First-principles data

Within DFT (r2SCAN), Ca4Ni [Ibam] is found to have a mean Bader basin volume (Ca) of 27.7 Å³ and a mean Bader basin volume (Ni) of 57.9 Å³.
Within DFT (r2SCAN), MnCu2Au2 [C2/m] is found to have a states at the Fermi level of 0.30 per eV per atom.
Gd3Co11B4 [P6/mmm] was studied in DFT (r2SCAN), where its formation energy equals -0.3 eV per atom.
YNiGa2Al2 [Cmcm] was studied in DFT (r2SCAN), where its width of hyperbolic range equals 0.00 eV and its mean interband ε2 from 800 to 2500 nm equals 38.
TaVMo2 [Pmma] was studied in DFT (r2SCAN), where its reflectance (450 nm) equals 55 %, its reflectance (550 nm) equals 57 %, its reflectance (633 nm) equals 57 % and its reflectance (650 nm) equals 57 %.
KPb2OsO6 [P2_1/c] was studied in DFT (r2SCAN), where its calculated band gap equals 0.0 eV.
Ra2Fe2O5 [P4/mmm] was studied in r²SCAN+U shifted to the HSE06 gap, where its calculated onset above band gap equals 0.99 eV, its onset of direct absorption at 10 per μm equals 3.71 eV, its direct absorption at 589 nm equals 0.00 per μm and its efficiency of an ideal solar cell 0.5 μm thick by direct absorption equals 2.4 %.
In3SbO7 [Cmcm] was studied in hybrid DFT (HSE06), where its calculated least direct gap equals 2.43 eV, its calculated band gap with spin-orbit coupling equals 2.27 eV and its calculated least direct gap with spin-orbit coupling equals 2.43 eV.
gallium fluoride [Fd-3m] was studied in DFT (r2SCAN), where its distance to the next valence band equals 0.00 eV.
CsBa2SnS4Cl [P2_1/c] was studied in r²SCAN+rVV10, where its elastic constant (C44) equals 10.0 GPa, its elastic constant (C55) equals 13.8 GPa, its elastic constant (C66) equals 19.6 GPa, its elastic constant (C15) equals 1.9 GPa, its elastic constant (C25) equals 0.5 GPa and its elastic constant (C35) equals 1.0 GPa.
Ca3Ga2Ge4 [C2/m] was studied in DFT (r2SCAN), where its mean Bader basin volume (Ca) equals 14.7 Å³, its mean Bader basin volume (Ga) equals 19.2 Å³ and its mean Bader basin volume (Ge) equals 29.3 Å³.
Within DFT (r2SCAN), SrCoNiSi2 [I-4m2] is found to have a mean Bader basin volume (Sr) of 17.1 Å³, a mean Bader basin volume (Co) of 14.9 Å³, a mean Bader basin volume (Ni) of 15.0 Å³ and a mean Bader basin volume (Si) of 18.3 Å³.
Within r²SCAN+U, ZnFeO(PO4) [Cc] is found to have a Neel temperature of 149 K, a mean field temperature of 440 K, a Curie Weiss temperature of -462 K, a magnon bandwidth of 45 meV, a fastest magnon speed of 23 km/s and a slowest magnon speed of 3.3 km/s.
Within DFT (r2SCAN), PtSn4 [Ccce] is found to have a field gradient Vzz (Sn) of 2.82 ×10²¹ V/m² and a field gradient's asymmetry (Sn) of 0.71.
Cu2TeCl6 [R-3] was studied in r²SCAN shifted to the HSE06 gap+SOC, where its refractive index at long wavelengths equals 2.37, its electronic permittivity equals 5.63, its refractive index at 589 nm equals 2.73, its birefringence at long wavelengths equals 0.270, its birefringence at 589 nm equals 0.453 and its onset of direct absorption at 1 per μm equals 2.48 eV.
Rb4B9S9 [P-1] was studied in r²SCAN shifted to the HSE06 gap, where its onset of direct absorption at 1 per μm equals 4.20 eV, its calculated onset above band gap equals 0.14 eV, its onset of direct absorption at 10 per μm equals 4.45 eV, its direct absorption at 589 nm equals 0.00 per μm and its efficiency of an ideal solar cell 0.5 μm thick by direct absorption equals 0.0 %.
Li2ThGeSe4 [P2/m] was studied in DFT (r2SCAN), where its distance to the next valence band equals 0.79 eV.
Ga2I3 [P21/c] was studied in r²SCAN+rVV10, where its elastic constant (C46) equals -0.8 GPa.
Zr2As3Se [P4mm] was studied in DFT (r2SCAN), where its colour CIELAB (L*) equals 78, its colour CIELAB (a*) equals -3, its colour CIELAB (b*) equals 2 and its colour CIELAB (C*) equals 4.
Within r²SCAN+rVV10, CoPdTe4 [C2/m] is found to have a states at the Fermi level of 0.31 per eV per atom.
LaPd6Zn [P4/mmm] was studied in DFT (r2SCAN), where its reflectance (450 nm) equals 52 %, its reflectance (550 nm) equals 48 %, its reflectance (633 nm) equals 51 % and its reflectance (650 nm) equals 52 %.
Within DFT (r2SCAN), Pd9Sn2Sb [P4/mmm] is found to have an interband ε2 (3 eV) of 11 and an interband ε2 (5 eV) of 6.5.
Zr6ZnN [P-1] was studied in DFT (r2SCAN), where its elastic constant (C44) equals 59.7 GPa, its elastic constant (C55) equals 36.4 GPa, its elastic constant (C66) equals 39.4 GPa, its elastic constant (C14) equals -8.7 GPa, its elastic constant (C15) equals -4.5 GPa and its elastic constant (C16) equals 8.5 GPa.
Within r²SCAN+rVV10 shifted to the HSE06 gap, C3H4N2OS [P2_1/c] is found to have a refractive index at 589 nm (at 21° from a) of 1.62, a refractive index at 589 nm (along b) of 1.87 and a refractive index at 589 nm (at 34° from c) of 2.08.